{"compound": "Cd3Hg3SeTe5", "space_group": "P3m1, No. 156", "system": "neutral native Hg interstitial (Hg_i), 36 atoms per supercell, pure elements as reference", "method": "MACE-MPA-0 (machine-learned potential)", "energy of formation [eV]": 0.85}
{"compound": "KCdBiCl6", "space_group": "P312, No. 149", "system": "neutral native Cl interstitial (Cl_i), 27 atoms per supercell, pure elements as reference", "method": "PBEsol", "energy of formation [eV]": 0.81}
{"compound": "HgAl2S4", "space_group": "I-4, No. 82", "system": "neutral Al vacancy (V_Al) (site 1 of 2), 35 atoms per supercell, pure elements as reference", "method": "GAM", "remark": "doubtful: it includes the strain energy of another functional's geometry", "energy of formation [eV]": 5.57}
{"compound": "Ir2CoAl4", "space_group": "R-3m, No. 166", "system": "neutral Ir antisite on the Al site (Ir_Al) (13-fold site), 28 atoms per supercell, pure elements as reference", "method": "PBEsol", "energy of formation [eV]": 2.33}
{"compound": "TiAl7", "space_group": "C2/m, No. 12", "system": "neutral Al vacancy (V_Al) (site 2 of 4), in the aluminum-rich limit, using a cell of 32 atoms", "method": "SevenNet-l3i5 (machine-learned potential)", "energy of formation [eV]": 0.53}
{"compound": "TaNb4CN4", "space_group": "I4mm, No. 107", "system": "neutral N vacancy (V_N) (site 3 of 4), 50 atoms per supercell, pure elements as reference", "method": "HSE06", "remark": "doubtful: it includes the strain energy of another functional's geometry", "energy of formation [eV]": 1.26}
{"compound": "strontium iron niobate (Sr2FeNbO6)", "space_group": "P2_1/c, No. 14", "system": "neutral Nb vacancy (V_Nb), 40 atoms per supercell, pure elements as reference", "method": "r2SCAN+rVV10", "remark": "not the ground state", "energy of formation [eV]": 11.52}
{"compound": "Sc3RuRh2Ga3", "space_group": "P-62m, No. 189", "system": "neutral Sc vacancy (V_Sc), 27 atoms per supercell, pure elements as reference", "method": "PBEsol", "energy of formation [eV]": 3.34}
{"compound": "ordered Ga0.5Al0.5As", "space_group": "P1, No. 1", "system": "neutral Al vacancy (V_Al) (site 2 of 3), 24 atoms per supercell, pure elements as reference", "method": "PBEsol", "energy of formation [eV]": 3.61}
{"compound": "Ta3Cu", "space_group": "Pm-3n", "system": "neutral Cu vacancy, 32-atom cell, Ta-rich", "method": "PET-OMat-S (machine-learned potential)", "energy of formation [eV]": 3.14}
{"compound": "RhPt2Zn4", "space_group": "I4/mmm, No. 139", "system": "neutral Rh antisite on the Zn site (Rh_Zn), 28 atoms per supercell, pure elements as reference", "method": "PBEsol", "energy of formation [eV]": 1.63}
{"compound": "Ba2SnBiO6", "space_group": "Fm-3m, No. 225", "system": "neutral Sn antisite on the Bi site (Sn_Bi), 40 atoms per supercell, pure elements as reference", "method": "HSE06", "remark": "doubtful: it includes the strain energy of another functional's geometry", "energy of formation [eV]": -2.41}